Simulation summary

With ωB97M-V//r2SCAN+rVV10, we obtain for the etch step *Ti + *OH + HF(g) + HF(g) → *Ti-F + HF(g) + H2O(g) (HF turning OH into H2O, with a second HF as the proton's relay) on hydroxylated anatase TiO₂(001) surface with 4.7 terminal OH per square nanometre (1.28 nm^2 surface supercell) (remark: not checked against measurements; other bonds change too) a ΔE (separated reactants → separated products) of -0.42 eV, a reaction energy to the adsorbed products, referenced to the separated reactants, excluding desorption of -1.09 eV and a desorption energy (E_des) of both product molecules of 0.67 eV. Calculations on O vacancy in amorphous In–Ga–Zn–O with a cation ratio In:Ga:Zn of 1:2:1 (171-atom model no. 7) with HISS + transition-state theory with r2SCAN prefactors (remark: a learned potential made the glass; not checked against measurements) yield an activation energy of the defect diffusion coefficient, charge +2, 100–400 °C of 2.09 eV and a log10 of the diffusion pre-exponential factor D0 in cm²/s, charge state +2, 100 to 400 °C of -0.6. Calculations on a vacancy of Ge next to a vacancy of Si in zinc-blende SiGe in F-43m (an ordered alloy, charge -1, spin 1/2, about C1 symmetry, nucleus: Si with 4 Ge at 2.39 to 2.42 Å, 2.39 Å from the atom with the most spin) with HSE06 (remark: the ground state is unsure; sensitive to the k-mesh; the isotropic part lacks core polarization) yield a ²⁹Si HFC Axx (principal value of smallest magnitude) of -12.0 MHz, a ²⁹Si principal hyperfine coupling constant (intermediate in magnitude) of -14.4 MHz and a ²⁹Si A-tensor eigenvalue of greatest magnitude of -27.7 MHz. With ωB97M-V//ωB97X-D3(BJ), we obtain for BH(OH₂)⁻(g, loosely bound complex) → BH⁻(g) + H₂O(g) (remark: not checked against measurements; more diffuse functions might bind the anion more) a dissociation energy (T = 0 K) of 3.80 eV. With transition-state theory on rev-vdW-DF2//r2SCAN+rVV10, we obtain for the reaction [C4H9O3P]H* + RuCp2 → [C4H9O3P]Ru(C5H5)* + CpH (RuCp2 = bis(cyclopentadienyl)ruthenium) at a full inhibitor layer of butylphosphonic acid (bound by BuPO3H2 → PC4H10O3* + ½ H2; 5.6 per nm²), less one molecule per cell, on bare (100) face of TiN (1.78 nm² supercell, gas pressure 10 Pa) (remark: not checked against measurements; with estimated vibrations) a log10 of the net rate per site in s⁻¹ at 150 °C, for this reaction in the absence of competing ones of -28.7, a log10 of the net rate per site in s⁻¹ at 250 °C, for this reaction in the absence of competing ones of -23.1 and a log10 of the net rate per site in s⁻¹ at 350 °C, for this reaction in the absence of competing ones of -19.2. Calculations on a Zr atom (bonded to 8 O at 2.07 to 2.50 Å; 4.0 Å from the defect's centre; 3.1 Å into the monoclinic ZrO2(010) from the electrode's outer plane) at C on O's site (0.8 Å outside the electrode's outer plane) in a stack of TiN(001)/monoclinic ZrO₂(010)/TiN(001) capacitor with excess oxygen (5.5 atoms/nm²) with r2SCAN (remark: one small model of the interface; includes a wider rearrangement of the stack; atoms move off their sites) yield a ground-state QTAIM charge of Zr of 2.69 e and a screening charge (electrons gained) on the core-hole atom in bands within roughly 1 eV of EF of 0.57. Calculations on an As substitutional on Al (As_Al) in corundum (alumina) (charge +1, spin 1/2, about C3 symmetry, nucleus: As with 6 O at 1.93 to 2.00 Å, part of the defect and with the most spin) with PBEsol on HSE06 geometries (remark: this charge is never the stable one; the isotropic part lacks core polarization; in a test radical the isotropic part was over 25% off the all-electron value) yield an A_iso(⁷⁵As) of 7477 MHz and a ⁷⁵As anisotropic hyperfine constant b (A∥ = a + 2b) of 1.45 MHz. Calculations on one Zn atom filling a single Si vacancy 2.1 Å beneath the Sc-terminated (010) facet of ScSi (axes c < a < b) with rev-vdW-DF2 (remark: this method missed its lab check on pure metals; run without spin, though it may be magnetic) yield a reaction energy ΔE for host + Zn(s) → Zn-substituted host + Si(s) of 0.91 eV. With DD-RSH-CAM, we obtain for a B substitutional on O (B_O) in tetragonal barium titanate in P4mm (Wyckoff 1b site, 2-fold coordinated by Ti, mean neighbour distance 2.05 Å) (remark: the perfect host is probably unstable at 0 K; not converged with the cell's size; a charge may not be stable) a transition level ε(3+/2−) measured from the VBM of 3.96 eV, a transition level ε(3+/2−) measured down from the CBM of 0.39 eV, a transition level ε(2−/3−) measured from the VBM of 4.11 eV and a transition level ε(2−/3−) measured down from the CBM of 0.25 eV. With ωB97X-D3(BJ), we obtain for the transition state of the gas-phase protolysis SiHCl3 + HI → SiHCl2I + HCl (singlet path) a bond-breaking Si···Cl distance of 2.34 angstrom, a Mayer bond order for the Si-Cl bond being cleaved of 0.66, a bond-breaking H···I distance of 2.08 angstrom, a Mayer bond order for the H-I bond being cleaved of 0.30, a bond-forming Si···I distance of 2.74 angstrom and a Si–I Mayer bond order (forming bond) of 0.72. With transition-state theory on rev-vdW-DF2//r2SCAN+rVV10, we obtain for MoCl5 adsorbed on a full inhibitor layer of thiophene (bound by thiophene → C4H4S*; 2.6 per nm²), less one molecule per cell, on clean Mo(110) surface (simulation cell cross-section 1.54 nm²) (remark: not checked against measurements; with estimated vibrations) an Arrhenius desorption activation energy of the intact molecule at 400 °C of 3.40 eV, a base-10 logarithm of the rate constant for desorption of the intact molecule in s⁻¹ at 250 °C of -14.8, a base-10 logarithm of the rate constant for desorption of the intact molecule in s⁻¹ at 400 °C of -7.4 and a base-10 logarithm of the rate constant for desorption of the intact molecule in s⁻¹ at 550 °C of -2.8. With HSE06 on r2SCAN+rVV10 geometries, we obtain for Lu-substituted polar orthorhombic Hf₀.₅Zr₀.₅O₂ with Lu on 6.25% of cation sites and 1.56% of the O sites vacant to compensate it ((111) film, equibiaxial strain 0%, one SQS realization, cell contents Hf₁₅Zr₁₅Lu₂O₆₃) (remark: not checked against measurements) a calculated bandgap (counting any defect levels) of 4.93 eV. With optB88-vdW//rev-vdW-DF2, we obtain for the reaction Si3H8* + F* → SiH3SiH2SiH2* + HF* on Si-terminated Mo3Si(110) (remark: not checked against measurements; an adsorbate has partly split) a ΔEr (each adsorbed species calculated separately) of 1.10 eV. Calculations on the reaction O-H* + GeCl4 → O-GeCl3* + HCl on amorphous SiO2 with 4.1 OH per nm² (1.45 nm² cell) with optB88-vdW//r2SCAN+rVV10 (remark: r2SCAN+rVV10 missed its lab check on barriers; a higher saddle may lie on the way; one patch of a glass that a learned potential made; the slab has a lower form) yield a TS energy relative to separated reactants of 0.35 eV. With r2SCAN+rVV10, we obtain for the band of the bend of GeH bonded to three Ge (18 modes per cell) on H-terminated Ge(111) (one H per surface Ge atom) (supercell cross-section 1.2 nm²) an intensity-weighted harmonic frequency ΣI_iω_i/ΣI_i of 567 cm-1 and a ν̃_harm with H replaced by ²H of 405 cm-1. With HSE06 on r2SCAN+rVV10 geometries, we obtain for Pca2_1 HfO₂:(Al,Sc) with 6.25% Al and 6.25% Sc on the cation sublattice and 3.12% charge-compensating V_O on the O sublattice (stress-free, single Hf₂₈Al₂Sc₂O₆₂ special quasirandom structure, lowest-barrier path found without constraints for polarization reversal in 32 formula units) (remark: not checked against measurements) a polarization switching barrier of 11.2 meV per formula unit. Calculations on the reaction Ga(HCOO)* + 2 F* → Ga vacancy + GaF2(HCOO)(g) at a top Ga atom (originally bonded to 5 F) on 5-fold site on the GaF₃(01-12) surface (2.01 nm^2 surface supercell) with HSE06-D3(BJ)//r2SCAN+rVV10 (remark: not checked against measurements) yield an energy to desorb the etch product of 4.85 eV. Calculations on the reaction Ru(EtCp)2 → C14H17Ru* + H* (by C-H scission; Ru(EtCp)2 = bis(ethylcyclopentadienyl)ruthenium) at a full inhibitor layer of acetic acid (bound by AcOH + OH* → C2H3O2* + H2O; 5.6 per nm²) on Cu₂O(100) with bridging OH at an areal density of 5.6/nm², standing in for copper's native oxide (1.43 nm² supercell, gas pressure 10 Pa) with transition-state theory on r2SCAN+rVV10 (remark: not checked against measurements; a higher saddle may lie on the way; other bonds change too; the product can fall back, so it assumes a further step that takes 1 s; with estimated vibrations) yield a log10 of the net rate per site in s⁻¹ at 150 °C, for this reaction in the absence of competing ones of -29.6, a log10 of the net rate per site in s⁻¹ at 250 °C, for this reaction in the absence of competing ones of -26.6 and a log10 of the net rate per site in s⁻¹ at 350 °C, for this reaction in the absence of competing ones of -24.5. Calculations on the gas-phase dissociative ionization e⁻ + RhCp(CO)(SMe2) → Rh(CO)(SMe2) + Cp⁺ + 2 e⁻ with ωB97M-V//ωB97X-D3(BJ) (remark: not checked against measurements) yield a thermodynamic threshold (T = 0 K) of 11.56 eV. With r2SCAN, we obtain for an O vacancy with added H near the interface of amorphous Al2O3 on amorphous InGaZnO4 (1.6 Å into the amorphous InGaZnO4 from interface 2) (remark: one site in one model; one charge is only metastable; the glass itself may hold the carrier; the passivant doesn't stay bonded at the defect; includes a wider rearrangement of the stack; an unsure charge correction; its depth differs with its charge; the same calculation in HSE06 missed its lab check) a +3/+1 CTL referenced to the VBM of amorphous InGaZnO₄ of 1.80 eV. With RPBE//rev-vdW-DF2, we obtain for isomerization of the cyclic adsorbate cyclo[CCHCH(O)CHCH]* to ring-opened CHCH(O)CHCHC* on W(110) an intrinsic activation energy of the surface step, from the adsorbed reactant of 0.44 eV. With HSE06 on r2SCAN geometries, we obtain for a Zn atom (bonded to 5 O; 2.82 Å from the defect) at interstitial H (charge -1; as a hydroxyl; nearest metals Zn at 2.3 Å, In at 2.5 Å, In at 2.8 Å, Zn at 2.8 Å and Ga at 3.1 Å) in amorphous In-Ga-Zn oxide (In:Ga:Zn = 1:1:2) (remark: such values missed their lab check; a learned potential made the glass; it may ionize in a larger cell; metals trap two of the electrons, and in HSE06 such forms are almost never as stable as charge +1; includes a lasting rearrangement of the glass) a ⁶⁷Zn quadrupole coupling C_Q (eQV_zz/h) of 16.3 MHz. Calculations on the gas-phase reaction Hf(CH3O)(MeCp)2(CH3) + Si(OH)(NH2)3 → Hf(OSi(NH2)3)(CH3O)(MeCp)2 + CH4 (second reactant: a molecular model of a silanol on nitride; surface modeled: silicon nitride) with transition-state theory with Eckart tunneling on ωB97M-V//ωB97X-D3(BJ) (remark: not checked against measurements) yield a decadic logarithm of the reaction rate constant in cm³ per molecule per second at 100 °C in the high-pressure limit of -21.1, a decadic logarithm of the reaction rate constant in cm³ per molecule per second at 200 °C in the high-pressure limit of -20.4, a decadic logarithm of the reaction rate constant in cm³ per molecule per second at 300 °C in the high-pressure limit of -19.9 and a decadic logarithm of the reaction rate constant in cm³ per molecule per second at 400 °C in the high-pressure limit of -19.5. Calculations on a surface Ta atom (bonded to 5 N, and to O of the adsorbate; 0.5 Å below the adsorbate-free surface's top heavy atom) beside reacted H2O (split into OH (on Ta) and H (on N)) on distorted cubic TaN(100) without adsorbates (θ = 0.65 nm⁻²) with r2SCAN ΔSCF on r2SCAN+rVV10 geometries (remark: its lab check passed, but had no case like this; the thin slab distorts; the surface is metastable, as it has a lower form; the slab is probably too thin, so it may be 0.4 eV off; its calibration, in a metal, may not carry over; other products may be lower) yield an EB(Ta 4f7/2) (EF = 0, calibrated to one experimental line) of 24.47 eV. Calculations on a C atom (in CH3; bonded to 3 H, and to Ga of the surface) of reacted AlMe3 (split into C2H6Al (on O) and CH3 (on Ga)) on amorphous InGaZnO4 with 6.9 OH per nm² (coverage 0.86 per nm²) with r2SCAN ΔSCF on r2SCAN+rVV10 geometries (remark: not checked against measurements; one small patch, and a learned potential made the glass; the surface is metastable, as it has a lower form; other products may be lower) yield a shift in C 1s binding energy from that of C bonded to 3 H and Al in gaseous trimethylaluminum (TMA) of -0.95 eV, an initial-state contribution to the C 1s core-level shift relative to C bonded to 3 H and Al in gas-phase AlMe3 of 0.54 eV and a final-state (screening) part of the C 1s shift (relative to C bonded to 3 H and Al in gaseous AlMe3) of -1.49 eV. With rev-vdW-DF2, we obtain for an ordered monolayer of the thiol C11H24S (R-SH → RS* + ½ H2, R = undecyl) on bare Ru(0001) surface (packing density 4.54 molecules/nm², 2 per supercell) (remark: this kind of calculation missed its lab check) an adlayer thickness from the outermost atom of the uncoated surface to that of the adsorbates, disregarding hydrogen of 13.2 angstrom. With ωB97X-D3(BJ), we obtain for the product complex of the gas-phase protolysis IrCp(CO)2 + HCl → IrCl(CO)2 + CpH (spin multiplicity 1) an interatomic distance R(Ir-C) for the bond cleaved during the reaction of 2.29 angstrom, a MBO of the Ir–C bond that breaks in the reaction of 0.84, an interatomic distance R(H-Cl) for the bond cleaved during the reaction of 4.97 angstrom, a MBO of the H–Cl bond that breaks in the reaction of 0.00, an iridium–chlorine distance for the bond that the reaction forms of 2.33 angstrom and a Mayer bond order for the iridium–chlorine bond established in the course of the reaction of 0.72. Calculations on an O atom (bonded to 1 In and 3 Zn; 3.26 Å from the defect) at an O vacancy holding two H (charge 0; as two H on metals; the missing O was bonded to 2 In and 2 Zn; nearest metals Zn at 1.9 Å, In at 2.1 Å, In at 2.2 Å, Zn at 3.0 Å and Zn at 3.3 Å) in amorphous In-Zn oxide (In:Zn = 1:2) with r2SCAN (remark: such values missed their lab check; a learned potential made the glass) yield a C_Q(¹⁷O) of 1.86 MHz and an asymmetry ηQ of the quadrupole coupling tensor of 0.24. Calculations on the reaction Si-CH3 + H2 → Si-H + CH4 of one molecule with one Si-CH3 bond in amorphous carbon-doped silicon oxide (SiCOH) with a methyl/Si molar ratio of two thirds (represented by Si₂₇C₁₈O₄₅H₅₄) (at one 1.84 Å bond picked for a low product, with the attacked Si bonded to 3 O and 1 C, and the leaving C to 3 H and 1 Si at angles of 107°, 112° and 113° to the bond, with the molecule beside it, before it reacts) with r2SCAN+rVV10 (remark: the glass is a bond-switching model) yield a partial charge of the attacked silicon from Bader analysis of 3.15 e, an AIM charge on the departing carbon atom of -0.77 e, an atoms-in-molecules (AIM) net charge of the molecule's attacking hydrogen of 0.00 e and a net Bader charge on the transferring H of -0.01 e. With DD-PBE0, we obtain for F at an interstitial site in amorphous Ga-Zn oxide (Ga:Zn = 5:1 at. ratio) (fluoride site at q = -1, F–Ga bond lengths 1.93 and 2.18 Å, Fermi level at the CBM, referenced to ½F₂) (remark: a learned potential made the glass; not checked against measurements; one site in one model) a defect formation energy, q = -1 of -4.09 eV. Calculations on Ir(MeCp)(chd) adsorbed on Ir(211) (chd: 1,3-cyclohexadiene) with r2SCAN+rVV10//rev-vdW-DF2 (remark: the same calculation in rev-vdW-DF2 missed its lab check on binding energies; some starts fell apart, so it may be short-lived) yield an adsorption free energy in the harmonic approximation at 200 °C and 10 Pa of -4.12 eV, an adsorption free energy in the harmonic approximation at 300 °C and 10 Pa of -3.80 eV and an adsorption free energy in the harmonic approximation at 400 °C and 10 Pa of -3.48 eV. Calculations on the aqueous cleavage of the Si-O bond of SiF-O at a corner of the cube Si8O12, whose other corners bear H (a cluster model of SiO2) by water (associative mechanism, in pure water, 3 extra water molecules treated explicitly) with r2SCAN-D4/SMD//B3LYP-D4 (remark: this method missed its lab check) yield a Δ‡G at 25 °C (greatest increase from the reactants or any preceding local minimum) of 55.6 kJ mol⁻¹ and a base-10 logarithm of the per-bond Eyring rate (s⁻¹) in neat water at 25 °C of 3.1.